Computed values

## α-cristobalite SiO2(101) with 4.9 single silanols per nm², reaction Mg-O-H* + ZrCl4 → Mg-O-ZrCl3* + HCl (next cycle's ligand exchange; following O-H* + MgCp2 → O-Mg(C5H5)* + CpH and then O-Mg(C5H5)* + H2O → O-Mg(OH)* + CpH; the grafted Mg is bonded to two O and one OH of the surface), 1.63 nm² cell
rev-vdW-DF2//r2SCAN+rVV10 results
remark: r2SCAN+rVV10 missed its lab check on barriers; no saddle was found; other bonds change too; the reference surface relaxed to a lower form; the starting fragment isn't quite the equation's; the surface rearranged as it relaxed
activation barrier (from the adsorbed state): 1.81 eV